Simulation summary

PET-OMat-S (machine-learned potential) run on orthorhombic zinc germanium nitride, W-for-Zn substitution, substitution level 1/8 finished: substitution energy = 4.49 eV
PBEsol run on HfNiGe2 [P4/nmm], (100) surface, 3.8 Å film finished: work function = 4.60 eV
HSE06 run on tetragonal MgRb2Cl2I2(1 0 0) [I4/mmm], film thickness 10.2 Å finished: mean distance to the nearest neighbour = 2.859 Å, distance between the film's outermost nuclei = 8.258 Å, shortest distance between two atoms = 2.459 Å
r²SCAN run on rhombohedral Ga4PdIr2Ba(11-20) [R-3m], film thickness 4.3 Å finished: surface energy = 1.05 J/m2
AM05 run on tetragonal ScSi2NbO8 [I-4], neutral Nb vacancy, supercell size: 48 atoms finished: net spin moment of the cell = 5 μB, largest spin moment on one atom = 0.864 μB
PBEsol run on monoclinic TiIn2F6(0 1 0) [C2/m], film thickness 11.3 Å finished: surface energy = 0.12 J/m2
r²SCAN run on VSn3S8 [R-3m] (remark: doubtful: the run may have ended in a false, metastable or unconverged electronic or spin state) finished: density of states within about 0.4 eV of the Fermi level = 0.406 states/eV per atom, spin polarisation near the Fermi level = 61.56 %, largest spin moment on one atom = 1.122 μB
WC run on NiCo2Ge2 [Pmma] finished: density of states within about 0.4 eV of the Fermi level = 0.728 states/eV per atom
PBEsol run on monoclinic terbium tantalate(0 1 0) [C2/c], film thickness 10.9 Å finished: surface energy = 1.44 J/m2
PBEsol run on orthorhombic Ti2ZrSiO8(0 1 0) [Cmmm], film thickness 9.7 Å finished: surface energy = 0.81 J/m2
PBEsol run on α-tin, substitutional Fe, Fe doping level: 3.12% (remark: doubtful) finished: spin polarisation near the Fermi level = -13.64 %, net spin moment of the cell = 3.986 μB
HSE06 run on trigonal ordered CsRbK0.5Na0.5As [P3m1] finished: calculated band gap = 0.49 eV
r²SCAN run on orthorhombic Pt4MoNb [Pmmm] finished: formation energy = -0.58 eV/atom
HSEsol run on Ge3NO4F3 [R3] finished: calculated band gap = 2.77 eV
PBEsol run on tetragonal Co3Mo [I4/mmm], neutral Co antisite on the Mo site, supercell size: 32 atoms finished: density of states within about 0.4 eV of the Fermi level = 1.208 states/eV per atom, spin polarisation near the Fermi level = -18.81 %, net spin moment of the cell = 17.25 μB, largest spin moment on one atom = 1.500 μB
HSE06 run on SnGeTe3 [P-31m] (remark: doubtful: it includes the strain energy of another functional's geometry) finished: formation energy = -0.15 eV/atom
BEEF-vdW run on rhombohedral Ti8C5 [R-3m] finished: density of states within about 0.4 eV of the Fermi level = 0.525 states/eV per atom
HSE06 run on orthorhombic AGSe finished: formation energy = -0.58 eV/atom [measured: AgGaSe2 (I-42d): formation enthalpy = -239.4 kJ/mol (298 K, EMF)]
HSE06 run on La2CoPt3Ge4 [C222], Pd substituting for Pt (4-fold site), 1 in 9 finished: density of states within about 0.4 eV of the Fermi level = 0.381 states/eV per atom, spin polarisation near the Fermi level = -6.07 %, net spin moment of the cell = 5.778 μB, largest spin moment on one atom = 1.928 μB
PET-OMat-S+D3(BJ) (machine-learned potential) run on hexagonal BaLiSb [P63/mmc], Na-for-Li substitution, substitution level 1/8 finished: substitution energy = 0.49 eV
r²SCAN+D3(BJ) run on monoclinic Ag3Au(0 1 0) [C2/m], film thickness 5.7 Å finished: work function = 4.25 eV
mBEEF run on NdRh2P2 [P4/nmm] (remark: doubtful: the cell isn't fully relaxed) finished: volume = 16.2 Å³/atom
HSE06 run on zinc-blende InP [F-43m], (110) surface, 10.4 Å film finished: calculated smallest direct gap = 1.828 eV [measured: InP (F-43m): band gap = 1.3 eV (p-type)]
PBEsol run on orthorhombic In3Sr2 [Fdd2] finished: lowest optical phonon at the zone centre (negative if imaginary) = 49.69 cm⁻¹